substrate-free HfO2 film 8 cation layers thick, cut parallel to the (112) plane of the tetragonal P42/nmc crystal, indexed to lattice parameters 3.6, 3.6 and 5.2 Å, both faces N-substituted, each with 1 × (2 N for 3 O) per 36 Å² cell by r²SCAN+rVV10 (remark: not checked against measurements; the film left that phase as it relaxed, and what it became depends on the search) → mean cation–O bond length for 3-coordinate O on the lower-vacuum-level side 2.13 Å, average QTAIM atomic charge of O coordinated to 3 cations at the surface with the lower vacuum level -1.33 e
a free-standing (101) film of 5 cation layers cut from tetragonal (P42/nmc) ZrO2, indexed on a 3.6 × 3.6 × 5.2 Å cell, with 1 × (O added as a peroxide) on each face per 45 Å² cell by r²SCAN+rVV10 (remark: not checked against measurements) → mean bond distance from surface O to its 3 nearest-neighbor cations 2.17 Å, mean Bader charge of 3-coordinate oxygen at the surface -1.33 e, mean bond distance from surface O to its 4 nearest-neighbor cations 2.21 Å, mean Bader charge of 4-coordinate oxygen at the surface -1.34 e, mean bond length of peroxide O bound to 1 cation (at the surface) 2.05 Å, mean Bader charge of peroxide O bound to 1 cation (at the surface) -0.62 e
a free-standing (112) film of 8 cation layers cut from tetragonal (P42/nmc) Hf0.5Zr0.5O2, indexed on a 3.6 × 3.6 × 5.2 Å cell, Hf and Zr in alternate planes, with 3 H2O taken up on each face per 37 Å² cell by r²SCAN+rVV10 (remark: not checked against measurements; it may have no barrier to the lower form; only metastable) → mean bond distance from surface O to its 3 nearest-neighbor cations 2.07 Å, mean Bader charge of 3-coordinate oxygen at the surface -1.31 e, average bond length of surface OH bonded to 1 metal atom 2.01 Å, net Bader charge averaged over surface OH units each bonded to 1 metal ion -0.67 e, mean surface M–(μ_2-OH) distance 2.18 Å, avg. OH Bader charge (at the surface, bound to 2 cations) -0.69 e
substrate-free film with 6 layers of cations cut parallel to (001) from a theta-phase Al2O3 crystal (C2/m), indices based on a 11.8 × 2.9 × 5.6 Å unit cell, 2×1 supercell, coverage of 3 H2O per 34 Å² on each side by r²SCAN+rVV10 (remark: not checked against measurements; some molecules are loosely bound and turn easily; sensitive to the arrangement of H) → mean cation–O bond length for 3-coordinate O on the lower-vacuum-level side 1.79 Å, average QTAIM atomic charge of O coordinated to 3 cations at the surface with the lower vacuum level -1.66 e, mean cation–O bond length for 4-coordinate O on the lower-vacuum-level side 1.93 Å, average QTAIM atomic charge of O coordinated to 4 cations at the surface with the lower vacuum level -1.68 e, average bond distance d_avg on the lower-vacuum-level face for OH coordinated by 1 cation 1.74 Å, mean net charge per OH from Bader analysis (bound to 1 cation, lower-vacuum-level face) -0.81 e
c-CeO2(111) (fluorite, Fm-3m, free-standing slab, 5 cation layers), with 5 adsorbed H2O per face in a 51 Å² surface unit cell by r²SCAN+rVV10 (remark: not checked against measurements) → mean bond distance from surface O to its 3 nearest-neighbor cations 2.28 Å, mean Bader charge of 3-coordinate oxygen at the surface -1.15 e, mean bond distance from surface O to its 4 nearest-neighbor cations 2.35 Å, mean Bader charge of 4-coordinate oxygen at the surface -1.18 e, average bond length of surface OH bonded to 1 metal atom 2.47 Å, net Bader charge averaged over surface OH units each bonded to 1 metal ion -0.69 e
unsupported (10-10) nanosheet of 8 cation layers taken from the wurtzite polymorph of ZnO (P6_3mc), before adsorption by r²SCAN+rVV10 (remark: not checked against measurements) → mean bond distance from surface O to its 3 nearest-neighbor cations 1.89 Å, mean Bader charge of 3-coordinate oxygen at the surface -1.22 e, mean bond distance from surface O to its 4 nearest-neighbor cations 1.95 Å, mean Bader charge of 4-coordinate oxygen at the surface -1.25 e
(100)-oriented freestanding β-Ga2O3 (C2/m) film 6 cation layers thick, indices based on a 12.2 × 3.0 × 5.8 Å unit cell, 2×1 supercell, coverage of 1 H2O per 35 Å² on each side by r²SCAN+rVV10 (remark: not checked against measurements) → mean bond distance from surface O to its 3 nearest-neighbor cations 1.95 Å, mean Bader charge of 3-coordinate oxygen at the surface -1.29 e, average bond length of surface H2O bonded to 1 metal atom 2.15 Å, net Bader charge averaged over surface H2O units each bonded to 1 metal ion 0.05 e
a free-standing (001) film of 6 cation layers cut from anatase (I41/amd) TiO2, 2×2 cell, with 3 HCl taken up on each face per 57 Å² cell by r²SCAN+rVV10 (remark: not checked against measurements; sensitive to the arrangement of H) → mean cation–O bond length for 3-coordinate O on the lower-vacuum-level side 1.95 Å, average QTAIM atomic charge of O coordinated to 3 cations at the surface with the lower vacuum level -1.18 e, mean bond distance of OH bridging 2 cations on the side with the lower vacuum level 2.05 Å, average Bader charge of OH bridging 2 cations on the termination with the lower vacuum level -0.63 e, average bond distance d_avg on the lower-vacuum-level face for H2O coordinated by 1 cation 2.13 Å, mean net charge per H2O from Bader analysis (bound to 1 cation, lower-vacuum-level face) 0.03 e